With SevenNet-0 (machine-learned potential), we obtain for PbSrTi2O6 (No. 225) a bulk modulus of 166 GPa.
Calculations on Pb3SeTe2 (No. 164) with GGA-PBEsol yield a bulk modulus of 48 GPa.
Calculations on Ti2C (Fd-3m) with r²SCAN yield a bulk modulus of 149 GPa.
With PET-OMat-S (machine-learned potential), we obtain for Cd6S3Se2Te (No. 10) a bulk modulus of 36 GPa.
Calculations on PbCdSeTe (No. 160) with PET-OMat-S (machine-learned potential) yield a bulk modulus of 45 GPa.
Calculations on MgZnO2 (Pmm2) with GGA-PBE yield a bulk modulus of 117 GPa.
With SevenNet-l3i5 (machine-learned potential), we obtain for VTi2Si6 (No. 69) a bulk modulus of 139 GPa.
With MACE-MPA-0 (machine-learned potential), we obtain for SrTaRu2Si2 (No. 99) a bulk modulus of 72 GPa.
Calculations on Al4P2AsSb (No. 111) with GGA-PBEsol yield a bulk modulus of 73 GPa.
Calculations on Mg2Zn4Se3Te3 (No. 156) with MACE-MPA-0+D3(BJ) (machine-learned potential) yield a bulk modulus of 49 GPa.
With GGA-PBE, we obtain for Ca2As (No. 139) a bulk modulus of 39 GPa.
With GGA-PBE, we obtain for monoclinic NiP2 a bulk modulus of 108 GPa.
Calculations on rock-salt SnSb (Fm-3m) with LAK yield a bulk modulus of 44 GPa.
Calculations on diamond-cubic Ge (Fd-3m) with PET-MAD-S 1.6 (machine-learned potential) yield a bulk modulus of 60 GPa. When it is measured, the bulk modulus is 77.2 GPa (isothermal).
Calculations on CdCl2-type CoCl2 with LDA yield a bulk modulus of 38 GPa. When it is measured, the bulk modulus is 22.9 GPa.
With GGA-PBEsol, we obtain for elpasolite Cs2NaYCl6 (on the lattice of Cs2NaLaCl6) a bulk modulus of 13 GPa.